crystal, symmetry, case, theory, result
Ra2Ba2O(O2)3, #129, -, r²SCAN+rVV10, magnetic moment 0.00 μB/atom
strontium cadmium tin arsenide (Sr5Cd12SnAs12), #162, element: Sn, "a learned potential, harmonic, on a structure that the potential relaxed and DFT didn't", "lowest optical phonon at Γ (negative if imaginary) by a learned potential 24 cm⁻¹; highest phonon at Γ without the LO shift by a learned potential 197 cm⁻¹; lowest phonon among the waves that double the cell (negative if imaginary) by a learned potential 19 cm⁻¹; most imaginary phonon (negative, or 0 if there is none) by a learned potential 0 cm⁻¹; top of the phonon spectrum by a learned potential 205 cm⁻¹; mean phonon frequency by a learned potential 119 cm⁻¹"
OsC2O2IBr, #9, -, HSE, computed least direct gap 3.31 eV; computed band gap with spin-orbit coupling 2.88 eV
nickel aluminum sulfide (Ni3Al5S), #166, -, "a learned potential, harmonic, on a structure that the potential relaxed and DFT didn't", "lowest optical phonon at Γ (negative if imaginary) by a learned potential 22 cm⁻¹; highest phonon at Γ without the LO shift by a learned potential 511 cm⁻¹; lowest phonon among the waves that double the cell (negative if imaginary) by a learned potential -54 cm⁻¹; most imaginary phonon (negative, or 0 if there is none) by a learned potential -54 cm⁻¹; top of the phonon spectrum by a learned potential 511 cm⁻¹"
CaHf(BO3)2, R-3, -, HSE, computed least direct gap 6.98 eV; computed band gap with spin-orbit coupling 6.97 eV
francium niobium oxide (FrNb3O6), #148, -, r²SCAN+rVV10, density 5.74 g/cm³; energy above competing phases 77 meV/atom
Rb3AlP2, Ibam, -, r²SCAN+rVV10, magnetic moment 0.00 μB/atom
Sn2NF, Pccm, (010) surface, r²SCAN+rVV10, surface energy 0.28 J/m2